DD-PBE0 on HSE06 geometries run on diamond cubic Si (No. 227), Cl interstitial, charge 0, spin 1/2, about C2 symmetry, nucleus: Si with 1 Cl at 2.17 Å and 3 Si at 2.31 to 2.37 Å, with the most spin, mean of 2 alike (remark: the cell is far too small for this state; sensitive to the k-mesh; the isotropic part lacks core polarization) finished: ²⁹Si isotropic hyperfine coupling constant = -66.7 MHz, axial spin-dipolar term b of the ²⁹Si A-tensor (A∥ = a_iso + 2b) = -6.18 MHz